Simulation summary

formula	symmetry	case	method	remark	result
LiTaIrAl	F-43m	+3% biaxial strain in the (001) plane	r2SCANh	-	computed lowest direct band-gap energy E_dir 1.860 eV
La-Rh-Zn compound LaRh2Zn3	#191	uniaxial strain ∥ [1-100]: +2%	PBEsol	-	DOS near E_F (about ±0.2 eV) 0.515 states/eV per atom; strain energy per atom 1.504 meV per atom; tension-positive uniaxial stress 1.429 GPa
ordered Cd0.5Zn0.5SiAs2	#82	biaxial ε_∥ = +1%, (100) plane	PBEsol	-	volume per atom 22.7 A^3/atom
Hf-W compound Hf2W	#12	-	PBEsol	-	DOS near E_F (about ±0.2 eV) 1.228 states/eV per atom; Voigt–Reuss–Hill shear modulus 60.04 GPa; polycrystalline Young's modulus (Hill) 158.2 GPa; Poisson's ratio (Hill) 0.317; longitudinal wave velocity of the polycrystalline aggregate 3.799 km/s; polycrystalline transverse sound velocity 1.965 km/s
anti-CdI2-type Ti2O	-	uniaxial strain ∥ [1-100]: +1%	GFN1-xTB (tight binding)	-	DOS near E_F (about ±0.2 eV) 2.301 states/eV per atom; mean carrier speed at the Fermi energy 0.800 10⁵ m/s; strain energy per atom 0.716 meV per atom; tension-positive uniaxial stress 1.726 GPa
uzonite (As4S5)	-	at p = 1 GPa	r2SCAN+D3(BJ)	-	computed energy band gap 1.83 eV
ScInAlN3 (scandium indium aluminum nitride)	#156	uniaxial strain ∥ [1-100]: -0.75%	HSE06	-	computed energy band gap 2.85 eV
Co-Ni-Al compound CoNi3Al2	#10	-	MACE-MPA-0 (machine-learned potential)	-	K_0 167 GPa
TiMoN (titanium molybdenum nitride)	#129	-	WC	-	DOS near E_F (about ±0.2 eV) 0.613 states/eV per atom
Ta-W-Mo compound TaW3Mo2	#35	-	PET-MAD-S 1.6 (machine-learned potential)	-	heat of formation -0.03 eV per atom
InMnO3	P63/mmc	at 3 GPa	PBEsol	-	volume per atom 11.3 A^3/atom
Ba2CuZnGa2	P-6m2	-	PBEsol	without LO-TO splitting	highest optical phonon frequency at Γ 189 cm⁻¹
Si2GeC	#115	-	OFR2	-	volume per atom 15.1 A^3/atom
GeTe2	#43	biaxial ε_∥ = +1.5%, (001) plane	PBEsol	-	strain energy per atom 1.634 meV per atom; mean in-plane stress σ_∥ (positive = tensile) 0.486 GPa
Ni3Cu2Pt	C2/m	-	EAM (force field)	-	volume per atom 11.4 A^3/atom
ordered Ta0.5Nb0.5VO5	#38	-	PET-OMat-S (machine-learned potential)	-	minimum optical phonon frequency ω_min at the Γ point (imaginary modes negative) 24.46 cm⁻¹